DFT results

Q: What does SCAN+rVV10 give for PbSn3MgSe5 in Cm, no. 8 (remark: doubtful: it includes the strain energy of another functional's geometry)?
A: The E_f is -0.60 eV per atom.

Task: estimate the HSE06 result for a neutral cobalt vacancy in CoMnGe in P31m, no. 157 (27-atom supercell, referenced to the pure elements) (remark: doubtful: it includes the strain energy of another functional's geometry).
Answer: energy of formation 0.98 eV

Q: What does HSE06 give for substitutional tin on the gallium site (site 2 of 4) in Ga8Sr3 in C2/m, no. 12 (substituted fraction x = 1/24)?
A: The average DOS within approximately ±0.4 eV of the Fermi level is 0.283 states/eV per atom.

Q: What does PBEsol give for substitutional germanium on the aluminum site (next to 2 Al, 6 Co and 4 Ni) in AlNiCo in I41md, no. 109 (25% Ge doping) (remark: doubtful: two programs disagree under PBEsol)?
A: The net spin magnetisation per cell is 3.681 μ_B.

Task: estimate the PBEsol result for a neutral cobalt vacancy in CoAuO2 in P63/mmc, no. 194 (32 atoms per supercell) (remark: doubtful: the moment doesn't fit the electron count, so bands are partly filled on this k-mesh).
Answer: net spin magnetisation per cell 1.348 μ_B and largest local magnetic moment (spin contribution) 0.312 μ_B

Q: What does r2SCAN give for a slab cut parallel to the (11-20) plane of CoFe2Mn (approximately 7 Å thick, with Ni on the outermost Mn sites)?
A: The net spin moment is 2.37 μB/atom.

Task: estimate the LDA result for a neutral indium vacancy in InCuPdRh in F-43m, no. 216 (32-atom supercell, referenced to the pure elements) (remark: doubtful).
Answer: energy of formation 3.76 eV

Task: estimate the HSE06 result for a neutral magnesium-on-zinc antisite (site 3 of 3) in Zn5MgO6 in C2/m, no. 12 (36 atoms per supercell).
Answer: calculated width of the largest electronic gap close to E_F 3.256 eV and calculated E_gap (HOMO-LUMO) 3.256 eV

Task: estimate the r2SCAN+D3(BJ)+SOC result for RbBS2(10-11) surface in R-3c, no. 167 (11.2 Å thick layer) (remark: doubtful: it includes the strain energy of another functional's geometry).
Answer: surface energy σ 0.25 J m-2

Task: estimate the LDA result for InBi2S4Cl(010) surface in C2/m, no. 12 (9.7 Å thick layer) (remark: doubtful: it includes the strain energy of another functional's geometry).
Answer: surface energy σ 0.71 J m-2

Q: What does PBEsol give for Cu7Pt4Co in P2/m, no. 10?
A: The E_f is -0.07 eV per atom.

Measurements on bulk Li2O (Fm-3m) find a band gap of 8.0 eV (single crystal).
Task: estimate the PBEsol result for a (001)-oriented surface of Li2O (dilithium oxide) in P42/mnm, no. 136 (13.8 Å thick layer).
Answer: calculated E_gap 3.09 eV

Q: What does r2SCAN give for the (11-20) surface of Ir3RhCo4 in R3m (4.0 Å film) (remark: doubtful)?
A: The mean nearest-neighbour (NN) spacing is 2.405 Å, the slab thickness between the outermost nuclei is 2.587 Å and the minimum nearest-neighbour distance is 2.158 Å.

Task: estimate the r2SCAN-L result for Ca2RbCsH6 in Fm-3m, no. 225.
Answer: volume 18.6 Å³/atom

Q: What does BEEF-vdW give for substitutional bismuth on the tin site in Sn2AgSb in R-3m, no. 166 (substituted fraction x = 1/14) (remark: doubtful: it includes the strain energy of another functional's geometry)?
A: The substitutional energy is 0.07 eV.

Task: estimate the r2SCAN result for CuNaRbP in P21/m, no. 11.
Answer: volume 26.0 Å³/atom

Q: What does SOGGA give for In3AgCu2Mg6Ba3 in Fmm2, no. 42 (remark: doubtful: it includes the strain energy of another functional's geometry)?
A: The formation energy referenced to the I4mm phases of BaMg2AgIn and BaMg2CuIn is -2.911 meV per atom.

Q: What does PBEsol give for substitutional vanadium on the titanium site in Al5Ti2 in I4/mmm, no. 139 (substituted fraction x = 1/10)?
A: The average DOS within approximately ±0.4 eV of the Fermi level is 0.693 states/eV per atom.

Q: What does r2SCAN give for SnPb3S4 in C2/m, no. 12?
A: The volume is 26.1 Å³/atom.

Q: What does r2SCAN give for Al6PtSr in P4/mmm, no. 123?
A: The average DOS within approximately ±0.4 eV of the Fermi level is 0.276 states/eV per atom.

Q: What does PBEsol give for a neutral gallium-on-copper antisite in GaCuBr4 in I-4, no. 82 (30-atom supercell, referenced to the pure elements)?
A: The energy of formation is 0.13 eV.

Task: estimate the r2SCAN result for the (110) surface of CsClF in I4/mmm (6.0 Å film).
Answer: electron affinity (EA) 2.70 eV

Q: What does PBEsol give for MgYPd4Pb2 in C2/m?
A: The volume is 18.5 Å³/atom.

Task: estimate the HSE06 result for Zn6CuV in P4/mmm, no. 123.
Answer: average DOS within approximately ±0.4 eV of the Fermi level 0.296 states/eV per atom

Q: What does r2SCAN give for TiHf2S2Se4 in P-3m1, no. 164 (remark: doubtful: the average over energy may be far from the value at the Fermi level itself, and can even change the other way)?
A: The average DOS within approximately ±0.4 eV of the Fermi level is 0.206 states/eV per atom.

Q: What does PBEsol give for AgCa5(110) surface in P4/mmm, no. 123 (8.0 Å thick layer)?
A: The average DOS within approximately ±0.2 eV of the Fermi level is 1.139 states/eV per atom.

Task: estimate the HSE06+D3(BJ) result for a neutral zirconium vacancy (next to 4 Se and 2 Te) in Ti2Zr2Se5Te3 in P1, no. 1 (36 atoms per supercell).
Answer: average DOS within approximately ±0.4 eV of the Fermi level 0.224 states/eV per atom

Q: What does r2SCAN+SOC give for ordered Si0.5Sn0.5(001) surface in Fmmm, no. 69 (d_slab = 16.4 Å, hydrogen termination)?
A: The average DOS within approximately ±0.2 eV of the Fermi level is 0.030 states/eV per atom.

Task: estimate the SevenNet-0 (machine-learned potential) result for substitutional tantalum on the germanium site in GeCu2O4 in Fddd, no. 70 (substituted fraction x = 1/4) (remark: not the ground state; doubtful: it relaxed to a cell whose proportions differ from the given one's by over 8%).
Answer: substitutional energy -3.98 eV

Task: estimate the HSE12 result for the (11-20) surface of BaZnOS in P3m1 (8.0 Å film).
Answer: electron affinity (EA) 1.42 eV

Task: estimate the PBEsol result for Al12Ni3CuNb8 in R-3m, no. 166.
Answer: volume 14.7 Å³/atom

Q: What does PBEsol give for a neutral La vacancy in LaPt3Al2 in Cmcm (24-atom cell)?
A: The average DOS within approximately ±0.4 eV of the Fermi level is 0.395 states/eV per atom.